First-principles data

Calculations on the band of the Si-N stretch of NH2 bonded to Hf and Si (2 modes per cell) at the reacting site after the step N-H* + HfCl4 → N-HfCl3* + HCl on SiO2(101) (α-cristobalite, 4.9 NH2/nm²) (cell area 1.6 nm²) with r²SCAN+rVV10 (remark: not checked against measurements; one of several forms of this termination; the product may have lower forms) yield an IIR per cell (E ⊥ surface) of 42 km/mol.
With harmonic transition-state theory on optB88-vdW//rev-vdW-DF2, we obtain for the SiH2Cl2* → SiH2Cl* + Cl* step on a CoSi(100) slab with Co/Si termination and 3.2 Me-amd per nm² already adsorbed (1.56 nm² cell, Me-amd: N,N'-dimethylacetamidinate) (remark: the same calculation in rev-vdW-DF2 missed its lab check on clean surfaces' barriers; the layer rearranges into a lower form than its reference; the layer has a lower arrangement that the search missed) a log10 of the reverse rate constant in s⁻¹ at 300 °C, per site at unit coverages of 0.8.
Calculations on an O dangling bond (backed by one Ge) (charge -1; 5.1 Å into the amorphous GeO2 from the interface; nearest its centre are O at 0.0 Å, Ge at 1.7 Å and O at 2.9 Å) in a stack of GeO2 on Ge(001) with PBEsol on HSE06 geometries (remark: atoms' shifts narrowly missed their lab check; one small model of the interface) yield a change in initial-state O 1s binding energy caused by the defect at one atom 3.9 Å from its centre of -0.39 eV.
Calculations on heavily doped AlAs (F-43m) with 3.12% substitution of Al by Mg ([Mg] = 6.8×10²⁰ cm⁻³) (regularly spaced neutral dopants, constrained to the pristine r2SCAN cell, no SO coupling) with HSE06 on r²SCAN geometries (remark: this method missed its lab check) yield a m*h,opt of 0.551 mₑ and a bare plasma frequency ωp of 1.31 eV.